crystal & theory & remark & result \\
\hline
Co(cyclo[CCHCHCHCH])(CO)2 adsorbed on Co/Si-terminated CoSi(100) & rev-vdW-DF2 & this method missed its lab check; some starts fell apart, so it may be short-lived & formation energy (against Co(s), CH4(g), H2O(g) and H2(g)) 7.51 eV \\
C$_2$H$_5$* + O* → CH$_3$CH* + OH* on Ru(10$\bar{1}$5) & harmonic transition-state theory on RPBE//rev-vdW-DF2 & - & log10 of the forward rate constant in s⁻¹ (200 °C, per site at unit coverages) -5.1; log10 of the forward rate constant in s⁻¹ (300 °C, per site at unit coverages) -2.0; log10 of the forward rate constant in s⁻¹ (400 °C, per site at unit coverages) 0.3; log10 of the backward rate constant in s⁻¹ (300 °C, per site at unit coverages) -1.8 \\